At the r²SCAN+rVV10 level, Bi6CdTe4 (P3m1) (remark: with spin-orbit coupling) shows a formation energy with respect to competing phases of 33 meV atom⁻¹.